With DFT-r2SCAN, we obtain for Ge2ON2 (space group C2/m) a magnetic moment of 0.00 μB/atom.

With DFT-HSE06, we obtain for CuMn2O3 (space group Cm) a magnetic moment of 0.00 μB/atom.

With r2SCAN+U+rVV10, we obtain for Mn2CoBiO6 (space group P-3m1) (remark: the magnetic order is undecided) a magnetic moment of 1.00 μB/atom.

With r2SCAN+rVV10, we obtain for Nb3FeCo2Te6 (space group P31m) a magnetic moment of 0.00 μB/atom.

With r2SCAN+rVV10, we obtain for Zn3SnSe5 (space group P-421m) a magnetic moment of 0.00 μB/atom.

Calculations on TaGd2O5 (space group C2/m) with DFT-r2SCAN yield a magnetic moment of 0.00 μB/atom.

Calculations on VPdGe (space group Pnma) with DFT-r2SCAN yield a magnetic moment of 0.00 μB/atom.

Calculations on InGa5N4 (space group R-3m) with DFT-r2SCAN yield a magnetic moment of 0.00 μB/atom.

Calculations on BiNiO3 (space group P-1) with r2SCAN+U+rVV10 yield a magnetic moment of 0.00 μB/atom.

With DFT-r2SCAN, we obtain for Sn4Co2Fe2HfSc3 (space group Pm) (remark: the magnetic order is undecided) a magnetic moment of 0.00 μB/atom.

With DFT-r2SCAN, we obtain for tellurium(IV) oxide (space group Pbcn) a magnetic moment of 0.00 μB/atom.

With r2SCAN+rVV10, we obtain for Sn2Ga2O3 (space group P-3) a magnetic moment of 0.00 μB/atom.

With r2SCAN+rVV10, we obtain for Ga3S4 (space group P-1) a magnetic moment of 0.00 μB/atom.

Calculations on Pa2ZnSi2 (space group P4/mbm) with DFT-r2SCAN yield a magnetic moment of 0.00 μB/atom.

With DFT-r2SCAN, we obtain for MoLu2O5 (space group P42/m) a magnetic moment of 0.00 μB/atom.

Calculations on ReSc2 (space group C2/m) with DFT-r2SCAN (remark: the magnetic order is undecided) yield a magnetic moment of 0.05 μB/atom.